First-principles data

diffusion of the Si vacancy along the coincidence interface of Si-terminated NiSi2(111) with N-terminated TiN(111) (matched at 7:12 surface cells, rotated by 10.9°, TiN strained by -2.8% and -2.8%) was studied in DFT-PBEsol (remark: the same calculation in r2SCAN missed its lab check; an idealized interface), where its ΔE_seg (reference: same defect in bulk NiSi₂, negative = segregation favored) equals -0.07 eV.

diffusion of the interstitial N along the coincidence interface of Si-terminated NiSi2(111) with Si-terminated 3C-SiC(111) (matched at 9:13 surface cells, rotated by 13.9°, SiC strained by 2.9% and 2.9%) was studied in DFT (r2SCAN) (remark: this method missed its lab check; an idealized interface), where its ΔE_seg (reference: same defect in bulk NiSi₂, negative = segregation favored) equals -1.96 eV.